Computed values

We ran DFT-PBEsol on orthorhombic WMoO₅ (tungsten molybdenum oxide) [Amm2] and found that its V/N is 13 Å³ per atom.